formula, system, functional, remark, result
OH-terminated α-cristobalite SiO2(101) with 4.9 single Si-OH groups per nm², "band of the bend of OH bonded to Si (mixed with the rock of CH3 bonded to C; antisymmetric N-C stretch of CH2 bonded to C and N; the higher in wavenumber of 2 such; one mode per cell) at the reacting site after the step O-SiMe3* + SiH2(NEt2)2 → O-SiH2(NEt2)* + SiMe3(NEt2) (earlier: SiMe3(NMe2) binds at O-H and loses NMe2 as HNMe2), 1.6 nm² cell", r²SCAN+rVV10, such values missed their lab check in r2SCAN+rVV10; the product may have lower forms, harmonic wavenumber 1078 1/cm
β-Si3N4(0001) with 6.0 OH/nm² and 6.0 NH/nm², "band of the Si-O stretch of OH bonded to Si (mixed with the antisymmetric Si-N stretch of NH bonded to two Si; one mode per cell) at the reacting site after the step O-H* + HfCl4 → O-HfCl3* + HCl, 1.5 nm² cell", PBEsol, such values missed their lab check in r2SCAN+rVV10; the product may have lower forms, harmonic wavenumber 878 1/cm
"H-saturated Si(100)-2×1 (two H per dimer, one on each Si)", "band of the scissor of CH2 bonded to C and N (mixed with the antisymmetric deformation of CH3 bonded to C; 3 modes per cell) at the reacting site after the step Si-H* + Hf(NEt2)4 → Si-Hf(NEt2)3* + HNEt2, 1.2 nm² cell", r²SCAN+rVV10, the product may have lower forms, harmonic band position averaged over modes with intensities as weights 1496 1/cm; harmonic band position after H → D exchange 1104 1/cm